Calculated properties

compound  space group  system  functional  remark  surface energy γ [J/m2]
Al5GaN6  P31m, No. 157  (10-10)-oriented surface, 14.1 Å slab  PBE+D3  doubtful: it includes the strain energy of another functional's geometry  2.60